Calculated properties

[HSE06] YRh2GeP in I4mm: N(E) within ~0.2 eV of EF = 0.341 states/eV per atom
[PBEsol] KNaMnH6 in F-43m: maximum local spin moment = 3.039 μ_B, MAE per atom (> 0 for easy axis) = 0.000 meV atom⁻¹, K_MCA (> 0 for an easy axis) = 0.000 MJ/m³, orbital magnetic moment μL of the most magnetic species = 0.002 μ_B
[LDA] Sc4GaC2Sb in P-6m2: V/N = 17 Å³/atom
[PET-OMat-S (machine-learned potential)] TiMo2Al2 in P4/mbm: arithmetic mean of the Voigt and Reuss shear moduli = 87.47 GPa, Hill Young's modulus EH = 222.2 GPa, second-order elastic constant C11 = 247.7 GPa, second-order elastic constant C12 = 110.3 GPa, second-order elastic constant C13 = 116.7 GPa, second-order elastic constant C33 = 270.0 GPa
[r2SCAN] CsRb2Ag3As2 in R-3m, -3% biaxial strain in the (0001) plane: directionally averaged hole effective mass (harmonic mean) = 0.544 m0, ΔE vs. the undeformed cell = 7.023 meV atom⁻¹, average in-plane stress (tensile positive) = -1.262 GPa
[HSE03] SbOCl in P4/nmm, on the lattice of SbOBr: theoretical smallest direct gap = 3.870 eV, median of the optical transition energies = 6.601 eV
[PBEsol] MoCo5 in Cmmm (remark: doubtful): crystal density = 9.865 g/cc, unit cell dimension b = 10.57 Å
[vdW-DF3-opt2] VRh in Cmmm, -2.25% uniaxial strain along [010], other dimensions held: N(E) within ~0.2 eV of EF = 0.777 states/eV per atom, mean Fermi speed = 2.761 10⁵ m/s